face-centered cubic Rn, initial structure: fcc / LDA / νH: 0.289
rhombohedral HgS in R3m, at the lattice parameters of CdS / SOGGA / elastic constant C44: 11.77 GPa / νH: 0.407 / longitudinal sound velocity vl (polycrystalline): 3.357 km/s / transverse sound velocity vt of the polycrystalline aggregate: 1.331 km/s / elastic Debye temperature θD: 154.4 K [experimental value: unstrained HgS (cinnabar, P3121): longitudinal speed of sound 2.4 km/s, transverse speed of sound 1.27 km/s; unstrained HgS (phase not stated): Debye temperature 152 K (calorimetric, extrapolated to 0 K)]
trigonal BiO₆PtTl in P312, +1.6% equibiaxial strain in (10-10) / PBEsol / volume: 13.5 A^3/atom
trigonal Al₂Ru₇ in P-3m1, at the lattice parameters of Fe₇Al₂ / PBEsol / average nearest-neighbor distance ⟨dNN⟩: 2.384 Å / average Ru-site bond length (first coordination sphere): 2.543 Å
MnSnS4 in P2/m, spins alternating (100) planes / r²SCAN+rVV10 / highest spin magnetic moment among all atomic sites: 3.236 μB / E − EFM (FM-initialized reference): 3.35 meV per Mn atom
tetragonal CuMgRhZr in P-42m / MACE-MPA-0 (machine-learned potential) / compression modulus: 101 GPa
BiOF in R-3m, +4.5% shear strain between [1-100] and [0001] / HSE06+BSE / binding energy of the first direct exciton: 0.429 eV / n(589 nm) with excitonic effects: 2.339 [experimental value: unstrained BiOF (zavaritskite, P4/nmm): refractive index 2.213 (at 589 nm)]
LiZrRhSn in F-43m / MACE-MPA-0 (machine-learned potential) (remark: without LO-TO splitting) / ω_max(Γ): 419 cm⁻¹
trigonal ordered In₀.₅Al₀.₅BP₂ in P3m1 / r2SCAN / formation enthalpy: -0.11 eV per atom
trigonal Al₂Co₂NiRu in P3m1 / LDA / density of states N(E) averaged over approximately EF ± 0.2 eV: 1.011 states/eV per atom / spin polarization P close to the Fermi level: 10.06 % / highest spin magnetic moment among all atomic sites: 0.397 μB
cubic IrLiSiZr in F-43m / PBEsol / εs: 28.0
orthorhombic AuSr₄Zn₃ in Pmm2, -3% equibiaxial strain in (001) / r2SCAN / density of states N(E) averaged over approximately EF ± 0.2 eV: 0.721 states/eV per atom / average in-plane stress (tensile positive): -1.196 GPa